| Formula | Space group | System | Functional | Remark | Result |
|---|---|---|---|---|---|
| gaseous AlMe2(OiPr) | - | name: isopropoxodimethylaluminium (DMAI) | ωB97M-V//ωB97X-D3(BJ) | - | change in the cation's energy on relaxing from the neutral's geometry -0.70 eV |
| amorphous In-Ga oxide (In:Ga = 3:1) | - | O atom (bonded to 2 In and 2 Ga; to 1 In and 2 Ga without the defect; 2.88 Å from the defect) at interstitial H (charge -1; as a hydroxyl; nearest metals In at 2.6 Å, Ga at 2.6 Å, In at 2.8 Å, In at 2.8 Å and In at 3.1 Å) | HSE06 on r²SCAN geometries | such values missed their lab check; a learned potential made the glass; it may ionize in a larger cell; metals trap two of the electrons, and in HSE06 such forms are almost never as stable as charge +1; includes a lasting rearrangement of the glass | quadrupole coupling C_Q of ¹⁷O -1.95 MHz |
| amorphous Al2O3 on amorphous In3GaZn2O8 | - | O vacancy with added N (charge 0; spin moment 1 μB; 5.3 Å into the amorphous Al2O3 from the interface; nearest its centre are N at 0.0 Å, Al at 1.9 Å and Al at 2.0 Å) in a stack | PBEsol on HSE06 geometries | atoms' shifts narrowly missed their lab check; one small model of the interface | initial-state O 1s binding-energy shift caused by the defect (one atom 3.3 Å from the defect's centre) -0.03 eV; initial-state Al 2p binding-energy shift caused by the defect (one atom 3.3 Å from the defect's centre) -0.02 eV; initial-state Al 2p binding-energy shift caused by the defect (one atom 3.5 Å from the defect's centre) -0.06 eV |
| Ru (0001), bare | - | reaction Ru(cymene)(chd) → Ru(cymene)* + chd* (Ru(cymene)(chd) = (1,3-cyclohexadiene)(p-cymene)ruthenium) at a full inhibitor layer of aniline (bound by aniline → C6H6N* + ½ H2; 1.9 per nm²), 1.57 nm² cell | rev-vdW-DF2//r²SCAN+rVV10 | not checked against measurements; a spectator ligand has slipped on or left its metal; from a constrained structure, not a true saddle; its electronic state is in doubt | transition-state energy (relative to the separated reactants) 1.36 eV; activation barrier (from the adsorbed state) 2.36 eV; shift of the transition-state energy by the inhibitor (inhibited less uninhibited surface, each at its best site) 3.57 eV |
| B–N bond cleavage in B(OH)2-NHSiH3 (a cluster model of SiBN) by F⁻ in aqueous solution | - | 3 further explicit waters, etchant at 1 mol/L, associative path | r²SCAN-D4/SMD//B3LYP-D4 | this method missed its lab check; the change with temperature is unreliable | log10 of the Eyring rate per bond in s⁻¹ (80 °C, 1 mol/L of etchant) 2.5 |
| H interstitial near the amorphous Al2O3/amorphous SiO2 interface | - | 1.5 Å into the amorphous SiO2 from interface 2, bonded to 1 O at charge +1, bonded to 1 Al at charge -1, Fermi level at the VBM of amorphous Al2O3, against H2 molecules | HISS | one site in one model; not checked against measurements | formation energy (charge +1) -4.03 eV; formation energy (charge -1) 5.47 eV |
| bare (111)-oriented gold surface | - | ordered monolayer of the phosphonic acid C18H39O3P (R-PO(OH)2 → RPO3H* + ½ H2, R = octadecyl), 3.92 molecules per nm², 2 per cell | optB88-vdW on rev-vdW-DF2 geometries | this kind of calculation missed its lab check; such changes were mostly too negative; noisy by about 0.05 eV; without the herringbone reconstruction | change in work function on coating -0.79 eV |
| Al2MgO4 spinel | - | H in an interstitial position (H_i), with the pure elements as reservoirs | r²SCAN with HSE06 band edges | a lower state may be missing; not checked against measurements | formation energy with Fermi level in mid gap 1.47 eV; most stable charge with Fermi level in mid gap 1 e |
| monoclinic GaInO4Zn | P2/m, monoclinic | zinc–oxygen divacancy (VZn–VO), Ga and Zn ordered in rows, charge +1, spin 1/2, on the O site with 2 Ga and 2 Zn at a mean 1.99 Å, about C1 symmetry, nucleus: Ga with 4 O at 1.84 to 1.96 Å, 3.84 Å from the atom with the most spin | r²SCAN on HSE06 geometries | - | net spin on the atom (in its Voronoi cell) -0.002 electrons |
| elementary step Al(N(CH3)2)2* + TaI5* → Al(N(CH3)2)2I* + TaI4* over Al3Ta(110) with Al termination | - | - | rev-vdW-DF2 | this method puts whole depositions too far uphill | reaction energy (each species adsorbed separately) -1.83 eV |
| splitting of CoCl(CO)3⁺ in vacuum into neutral CoCl(CO)2 and the CO cation | - | - | ωB97M-V//ωB97X-D3(BJ) | not checked against measurements; a ground state's spin is unsure | dissociation energy at 0 K 6.80 eV |
| OZn | - | Ta on the Zn site (TaZn), charge +3, no free-carrier scattering, averaged over directions | r²SCAN + T-matrix and Boltzmann transport | this method missed its lab check on dopants that give free carriers; the defect's scattering is probably a little low | lattice thermal conductivity at 300 K (1e17 defects/cm³) 47.9 W/(m K); lattice thermal conductivity at 300 K (1e18 defects/cm³) 46.5 W/(m K); lattice thermal conductivity at 300 K (1e19 defects/cm³) 38.4 W/(m K); lattice thermal conductivity at 300 K (1e20 defects/cm³) 19.2 W/(m K); lattice thermal conductivity at 300 K (1e21 defects/cm³) 5.97 W/(m K) |
| the gas-phase dissociative electron attachment e⁻ + MoCl3(NEt2) → MoCl3⁻ + NEt2 | - | - | r²SCAN-D4//ωB97X-D3(BJ) | not checked against measurements | thermochemical threshold energy at 0 K 0.58 eV |
| CN adlayer on the Al-terminated Al3Ti (110) facet | - | 1.4 nm² cell | optB88-vdW//rev-vdW-DF2 | not checked against measurements; the surface itself rearranges; lies above a mixture of thinner and denser layers in rev-vdW-DF2 | mean formation energy per adsorbate (5.7 per nm², against CH4(g), NH3(g) and H2(g)) 1.82 eV |
| the reaction Ir(acac)3(g) + Al(CH3)3(g) → IrAl(s) + 6 C2H4(g) + 6 CO(g) + 3 H2(g) | - | acac: acetylacetonate | optB88-vdW//rev-vdW-DF2 | this method missed its lab check, putting depositions too far uphill | electronic reaction energy 9.28 eV; reaction free energy with each gas at 1 bar (200 °C) -1.24 eV; reaction free energy with each gas at 1 bar (300 °C) -3.15 eV; reaction free energy with each gas at 1 bar (400 °C) -5.04 eV |
| aqueous-phase conversion of [SnCl(OH)3(H2O)2] to [SnCl2(OH)2(H2O)2] with uptake of Cl⁻ and H⁺ and release of H2O | - | - | DLPNO-CCSD(T)/CBS//B3LYP-D4 plus ωB97M-V/SMD solvation with no outer waters and a literature proton hydration energy | not checked against measurements, and ωB97M-V/SMD's mean absolute error on binding constants is 8.1 log units | log10 of the equilibrium constant at 25 °C 10.1 |
| gas-phase dissociative electron attachment e⁻ + TiCl3(StBu) → TiCl2(StBu) + Cl⁻ | - | - | PBE0-D3(BJ)//ωB97X-D3(BJ) | not checked against measurements | thermochemical threshold energy at 0 K 0.37 eV |
| CH2NC adsorbed on the Ni (111) facet | - | - | rev-vdW-DF2 | - | net Bader charge on the adsorbate -0.29 e; work function change on adsorption (one adsorbate per 0.85 nm²) -0.72 eV; highest harmonic wavenumber of the adsorbate 3097 cm-1 |
| alpha-quartz O2Si | - | pair made of N on the O site and Ga on the Si site (NO–GaSi), charge -1, spin 1/2, about C1 symmetry | DD-PBE0 on HSE06 geometries | - | net spin on all the Ga atoms 0.00 electrons; net spin on all the N atoms 0.92 electrons; net spin on all the O atoms 0.06 electrons; net spin on all the Si atoms 0.02 electrons |
| Si dangling bond back-bonded to one Ge, one O and one Si near the interface of HfO2/SiO2 on Si0.75Ge0.25(001) pseudomorphically strained to Si | - | 0.6 Å into the Si0.75Ge0.25 from interface 1, the upper (001) face of Si0.75Ge0.25 against SiO2, total charge 0, reaction: Si-H + H′2 → Si-H′ + HH′ | DFT-HSE06 | one path at one site in one model; an end point may not be fully relaxed; this method missed its lab check | reaction energy (final less initial state) -0.25 eV |
| β-Si3N4(0001) with 6.0 NH2 and 6.0 NH per nm² | - | band of the N-H stretch of hydrogen-bonded NH bonded to Hf and Si (one mode per cell) at the reacting site after the step N-H* + Hf(MeCp)2Me(OMe) → N-Hf(MeCp)2(OMe)* + CH4, 1.5 nm² cell | rev-vdW-DF2 | the product may have lower forms | mean length of the stretching bonds 1.038 Å |
| an O vacancy with added 2 F near the interface of amorphous Al2O3 on amorphous InGaZnO4 | - | 5.1 Å into the amorphous Al2O3 from interface 1 | DFT-r2SCAN | one site in one model; a nearby site is lower; a lower state of another sort isn't counted; a lower structure may be missing; not checked against measurements | passivation reaction energy (negative if exothermic) exchanging atoms with F2 molecules (Fermi level at mid-gap of amorphous InGaZnO4) -7.17 eV; passivation reaction energy (negative if exothermic) from 2 HF, releasing H2 (Fermi level at mid-gap of amorphous InGaZnO4) -1.53 eV |
| vacant O site in amorphous In–Zn oxide (In:Zn = 1:2) | - | 156-atom sample no. 5 | DD-PBE0 | a learned potential made the glass; not checked against measurements | transition level below conduction band (+2/0, between each charge's most stable site) 0.11 eV |
| Pt-doped 2H-MoS2 monolayer (free-standing) with Pt replacing Mo and a neighbouring adsorbed H atom | - | - | DFT-HSE06 | such sites, shapes and spins missed their lab check | net spin moment (charge +2) 1 μB; distance from the Pt atom to its nearest neighbour, S (charge +2) 2.31 Å; Bader charge of the Pt atom (charge +2) 0.15 e; distance from the H atom to its nearest neighbour, S (charge +2) 1.35 Å; height of the H atom above the sheet's outer atomic plane (charge +2) 1.18 Å; Bader charge of the H atom (charge +2) 0.04 e |
| H-containing amorphous SiOCN (11 at.% H, simulated as Si40O40N18C10H14) | - | reaction Si-O + H2 → Si-H + H-O of one molecule with one Si-O bond, at one 1.63 Å bond picked as typical, with the attacked Si bonded to 3 O and 1 C, and the leaving O to 2 Si at an angle of 160° to the bond | r²SCAN on r²SCAN+rVV10 geometries | the same calculation in r2SCAN+rVV10 missed its lab check on reaction energies; the glass is a bond-switching model | reaction energy (from the free gas and the empty glass, negative if favourable) 2.29 eV |
| trigonal NTa2 | P-31m, trigonal | vacancy-assisted Ru migration, on Ta's site, paired with a vacancy of Ta | DFT-r2SCAN | this method missed its lab check | activation energy of diffusion at a fixed vacancy concentration 2.83 eV |
| H-terminated Si(001)-(2×1) stepped surface whose SB step edges are not rebonded | - | reaction SiHCl(g) + H* → SiH2Cl* (insertion in a surface bond) at a surface Si atom at a step's edge, 4.73 nm² cell | ωB97M-V//r²SCAN+rVV10 with a CCSD(T) cluster correction | not checked against measurements | activation barrier (from the adsorbed state) 0.23 eV; transition-state energy (relative to the separated reactants) -0.37 eV; reverse barrier 1.89 eV |
| antiparallel PtSe2 (top)/SnS2 (bottom) bilayer during a lateral shift from AbC AcB to AbC BaC stacking | - | sites lettered from the bottom, anions in capitals, strained to a common lattice | r²SCAN+rVV10 | not checked against measurements | lattice constant 3.671 Å; biaxial strain of the SnS2 layer 0.45 %; biaxial strain of the PtSe2 layer -0.43 %; change in the electrostatic potential step (vacuum above minus below) -165.2 mV; switchable 2D polarization (half the magnitude of the change in the vertical dipole per area) 0.731 pC/m; interlayer binding energy (in AbC AcB stacking) 17.18 meV/Å² |
| trigonal NNb2 | P-31m, trigonal | nickel impurity atoms dissolved, rich limits set by the pure elements or spontaneous vacancies, ignoring other compounds | RPBE on r²SCAN geometries | the same calculation in r2SCAN missed its lab check | equilibrium activation energy of diffusion by Nb vacancies, from its most stable site (Nb-rich) 5.11 eV; equilibrium activation energy of diffusion by Nb vacancies, from its most stable site (N-rich) 3.89 eV |
| clean RuAl(110) slab | - | surface Ru atom (bonded to 6 Al and 4 Ru, and to 2 I and Ti of the adsorbate; 0.4 Å above the adsorbate-free surface's top heavy atom) beside intact adsorbed TiI4, coverage 1.00 per nm² | r²SCAN on r²SCAN+rVV10 geometries | partly dissociated, with a bond stretched by over 18%; at best metastable, as a reacted form is lower | Bader charge of Ru (ground state) -1.26 e; Bader charge of Ru (with the core hole, counting its charge) -1.15 e |
| hexagonal Si2V | P6222, hexagonal | Si lattice sites left vacant at random, 5.8 per 100 lattice sites, or 9% of the Si sites, atoms at rest, averaged over directions | PBEsol + Kubo-Greenwood | not checked against measurements; the host has few or slow carriers, so it may be off severalfold | residual resistivity 164 μΩ cm; residual resistivity per defect concentration 28 μΩ cm per % of sites |
| SiH4 adsorbed on bare monoclinic HfO2(001) | - | coverage 0.95 per nm², intact | r²SCAN+rVV10 | the surface is metastable, as it has a lower form; at best metastable, as a reacted form is lower in r2SCAN+rVV10; a bond of the surface opens | net Bader charge on the adsorbate 0.22 e; vacuum level shift on adsorption -0.10 eV |